## Mo(NH)Br* rearrangement to Mo(HBr)N* over Mo/N-terminated β-Mo2N(001)
harmonic transition-state theory on rev-vdW-DF2 results
remark: this method missed its lab check on barriers; a lower path, on which other bonds change too, may exist; only an estimate, as no saddle converged
log10 of the forward rate constant in s⁻¹ (200 °C): -14.0
log10 of the forward rate constant in s⁻¹ (300 °C): -9.1
log10 of the forward rate constant in s⁻¹ (400 °C): -5.7
log10 of the backward rate constant in s⁻¹ (300 °C): 10.6

## CH2CH(CH2)O(ads) → CH2CH(CH)O(ads) + H(ads) on the Ir(211) surface
harmonic transition-state theory on RPBE//rev-vdW-DF2 results
log10 of the forward rate constant in s⁻¹ (200 °C): 1.2
log10 of the forward rate constant in s⁻¹ (300 °C): 3.2
log10 of the forward rate constant in s⁻¹ (400 °C): 4.7
log10 of the backward rate constant in s⁻¹ (300 °C, per site at unit coverages): 3.6

## elementary step cyclo[CH(O)CH2CH2CHCHCH]* + O* -> cyclo[CCH(O)CH2CH2CHCH]* + OH* on the Ru(10-11) surface
harmonic transition-state theory on rev-vdW-DF2 results
remark: this method missed its lab check on barriers
log10 of the forward rate constant in s⁻¹ (200 °C, per site at unit coverages): 1.2
log10 of the forward rate constant in s⁻¹ (300 °C, per site at unit coverages): 3.3
log10 of the forward rate constant in s⁻¹ (400 °C, per site at unit coverages): 4.8
log10 of the backward rate constant in s⁻¹ (300 °C, per site at unit coverages): 5.1

## the reaction MoF6* + SiI3* → MoF5* + SiFI3* on Si-terminated Mo3Si(110)
harmonic transition-state theory on r²SCAN+rVV10//rev-vdW-DF2 results
remark: the same calculation in rev-vdW-DF2 missed its lab check on barriers; further bonds break past the saddle
log10 of the forward rate constant in s⁻¹ (200 °C, per site at unit coverages): -4.6
log10 of the forward rate constant in s⁻¹ (300 °C, per site at unit coverages): -1.7
log10 of the forward rate constant in s⁻¹ (400 °C, per site at unit coverages): 0.3
log10 of the backward rate constant in s⁻¹ (300 °C, per site at unit coverages): -9.7

## CHCHCH* → C2H2* + CH* on Ni/Si-terminated NiSi(111) with 13.0 Si/nm² preadsorbed, A = 1.16 nm²
harmonic transition-state theory on RPBE//rev-vdW-DF2 results
log10 of the forward rate constant in s⁻¹ (200 °C): -5.3
log10 of the forward rate constant in s⁻¹ (300 °C): -2.1
log10 of the forward rate constant in s⁻¹ (400 °C): 0.2
log10 of the backward rate constant in s⁻¹ (300 °C, per site at unit coverages): 1.9

## decomposition of the HCl adsorbate to Cl and H adatoms on cobalt (0001)
harmonic transition-state theory on rev-vdW-DF2 results
remark: this method missed its lab check on barriers; the path may rise further; only an estimate, as no saddle converged
log10 of the forward rate constant in s⁻¹ (200 °C): 10.5
log10 of the forward rate constant in s⁻¹ (300 °C): 10.6
log10 of the forward rate constant in s⁻¹ (400 °C): 10.8
log10 of the backward rate constant in s⁻¹ (300 °C, per site at unit coverages): -3.4
log10 of the reaction probability per collision from the gas (300 °C): -1.3

## the reaction Ti(CH3)Cl* → Ti(CH3)* + Cl* on Al-terminated γ-TiAl(110)
harmonic transition-state theory on RPBE//rev-vdW-DF2 results
remark: may include the slab's own magnetism
log10 of the forward rate constant in s⁻¹ (200 °C): 2.8
log10 of the forward rate constant in s⁻¹ (300 °C): 4.5
log10 of the forward rate constant in s⁻¹ (400 °C): 5.7
log10 of the backward rate constant in s⁻¹ (300 °C, per site at unit coverages): 12.6

## Mo(110) surface reaction step MoCl4(s) + AlH2(s) → AlH2Cl(s) + MoCl3(s), with (s) denoting an adsorbed surface species
harmonic transition-state theory on optB88-vdW//rev-vdW-DF2 results
remark: the same calculation in rev-vdW-DF2 missed its lab check on barriers; only an estimate, as no saddle converged
log10 of the forward rate constant in s⁻¹ (200 °C, per site at unit coverages): 3.7
log10 of the forward rate constant in s⁻¹ (300 °C, per site at unit coverages): 5.0
log10 of the forward rate constant in s⁻¹ (400 °C, per site at unit coverages): 6.0
log10 of the backward rate constant in s⁻¹ (300 °C, per site at unit coverages): 8.9